DFT results

r2SCAN run on La2NiP2 (I4/mmm, #139), biaxial ε∥ = +3%, (100) plane (remark: without LO-TO splitting) finished: highest zone-center phonon = 378 cm⁻¹
PBEsol run on hexagonal InGaO3 (P63/mmc, #194), biaxial ε∥ = +0.8%, (11-20) plane (remark: without LO-TO splitting) finished: highest zone-center phonon = 635 cm⁻¹
HSE06 run on SnPbGe4 (Imm2, #44), strained +4.5% in shear between [010] and [100] (remark: without LO-TO splitting) finished: highest zone-center phonon = 278 cm⁻¹
r2SCAN run on Sn4PbSe5 (I4/m, #87) (remark: without LO-TO splitting) finished: highest zone-center phonon = 129 cm⁻¹
PBEsol run on LaSc2S3 (P-3m1, #164) (remark: without LO-TO splitting) finished: highest zone-center phonon = 317 cm⁻¹
HSE06 run on Zr2WIn (P4/mmm, #123) (remark: without LO-TO splitting) finished: highest zone-center phonon = 228 cm⁻¹
r2SCAN run on In5GaP6 (C222) (remark: without LO-TO splitting) finished: highest zone-center phonon = 348 cm⁻¹
PET-MAD-S 1.6 (machine-learned potential) run on ordered Ba0.25Sr0.75NiSi (I4mm, #107), at 3 GPa (remark: without LO-TO splitting) finished: highest zone-center phonon = 331 cm⁻¹